In3GaPAs3 [R3m], -1.5% uniaxial strain along [11-20]; PW91; calculated band gap 0.00 eV
trigonal Cd<sub>3</sub>MgO<sub>6</sub>Zn<sub>2</sub> [P3m1], under +1.12% shear between [11-20] and [1-100]; PBE; calculated band gap 0.00 eV
wurtzite AlP [P6<sub>3</sub>mc]; GW (G0W0 from PBE); calculated band gap 2.80 eV; vs measured: AlP (zincblende, F-43m): band gap 2.45 eV (298 K, indirect)
trigonal Ge<sub>2</sub>Sc<sub>2</sub>Te<sub>5</sub> [P-3m1], +1% axial strain in the [1-100] direction; LDA (VWN); calculated band gap 0.65 eV
ZrO2 [P42/nmc], -2.4% biaxial strain in the (001) plane; PBE; calculated band gap 4.18 eV; vs measured: unstrained ZrO2 (tetragonal, P42/nmc): band gap 5.8 eV
orthorhombic AsIn<sub>3</sub>PSb [Imm2], (100) plane strained biaxially by +0.75%; AM05; calculated band gap 0.00 eV
hexagonal Na<sub>2</sub>O<sub>4</sub>SnSr [P-6m2], uniaxial strain ∥ [0001]: +1.6%, transverse dimensions constant; PBE+D3(BJ); calculated band gap 0.43 eV
tetragonal Co<sub>5</sub>NbTa<sub>2</sub>Ti<sub>2</sub> [P4/mmm], (110)-plane biaxial strain: +3%, cell clamped out of plane; r2SCAN; calculated band gap 0.00 eV